Calculated properties

| compound | symmetry | system | method | remark | magnetic moment [μB per atom] |
|---|---|---|---|---|---|
| LaCoSi | P4/nmm | (100) face, 8.1 Å thick layer | GGA-PBE | - | 0.0 |
| L21 TiCo₂Sn | - | (110) face, 8.5 Å thick layer | r²SCAN | doubtful | 0.3 |
| NiFe | - | slab cut parallel to the (110) plane, ~9 Å thick ({100} of the parent cubic lattice), outermost Fe replaced by Cu | GGA-PBE | - | 1.2 |
| Fe₂AsCl | P4mm | - | DFT-LDA | - | 1.1 |